Computed values

TiTaNb5N7 (space group I4mm)
functional: r2SCAN+rVV10
theoretical band gap: 0.00 eV

PbZnSSe (space group P3m1)
functional: PET-MAD-S 1.6 (machine-learned potential)
atomic volume: 28.3 Å3/atom